Ge on Zn's site in ZnTe [F-43m] (neutral) was studied in DFT-r2SCAN, where its on-site force constant of Ge (in any direction) equals 6.1 eV/Å².